With B3LYP, we obtain for Rh15Ir(BO3)16 (No. 148) a bandgap calculated with spin–orbit coupling (SOC) of 2.74 eV, a density of 6.02 g/cm3 and an E_compound − E_competing phases of 1 meV/atom.